Simulation summary

- freestanding (011)-oriented monoclinic HfO2 (P21/c) thin film with a thickness of 8 cation layers, with 1 HCl taken up on each face per 37 Å² cell: r2SCAN+rVV10 (remark: not checked against measurements) percentage change from bulk in the separation of cation layers 1 and 2 (labelled from the surface inwards, mean of upper and lower faces) -8.1 %, percentage change from bulk in the separation of cation layers 2 and 3 (labelled from the surface inwards, mean of upper and lower faces) 2.7 %, percentage change from bulk in the separation of cation layers 3 and 4 (labelled from the surface inwards, mean of upper and lower faces) -1.3 %, percentage change from bulk in the separation of cation layers 4 and 5 (labelled from the surface inwards, mean of upper and lower faces) 0.9 %
- freestanding (-101)-oriented monoclinic ZrO2 (P21/c) thin film with a thickness of 8 cation layers, at -3% biaxial strain, bare: r2SCAN+rVV10 (remark: this method missed its lab check) percentage change from bulk in the separation of cation layers 1 and 2 (labelled from the surface inwards, mean of upper and lower faces) -7.3 %, percentage change from bulk in the separation of cation layers 2 and 3 (labelled from the surface inwards, mean of upper and lower faces) 1.0 %, percentage change from bulk in the separation of cation layers 3 and 4 (labelled from the surface inwards, mean of upper and lower faces) 1.0 %, percentage change from bulk in the separation of cation layers 4 and 5 (labelled from the surface inwards, mean of upper and lower faces) -0.7 %
- freestanding Hf0.5Zr0.5O2 membrane with (010) faces and 6 cation layers, derived from the polar oIII polymorph (Pca2_1), polar axis c, Hf and Zr in alternate planes, bare: r2SCAN+rVV10 (remark: this method missed its lab check) percentage change from bulk in the separation of cation layers 1 and 2 (labelled from the surface inwards, mean of upper and lower faces) -3.4 %, percentage change from bulk in the separation of cation layers 2 and 3 (labelled from the surface inwards, mean of upper and lower faces) 0.3 %, percentage change from bulk in the separation of cation layers 3 and 4 (labelled from the surface inwards, mean of upper and lower faces) -0.7 %